DFT results

At the r2SCAN meta-GGA level, Au2 Cd3 Cs2 [C2/m] shows a states at Fermi level with spin-orbit coupling of 0.33 per eV per atom.